First-principles data

Calculations on TiNb2 (space group P63/mmc) with PBEsol (remark: doubtful: the cell and its end members may not have kept one structure) yield a ΔH_mix from the P6/mmm end members Ti and Nb of 0.250 meV/atom.